DFT results

tetragonal GaMgP in P4/nmm, no. 129 by PET-OMAD-S (machine-learned potential) -> volume per atom 19.1 Å³/atom
trigonal ZrHfO₂ in P321, no. 150 by optB88-vdW -> volume per atom 12.7 Å³/atom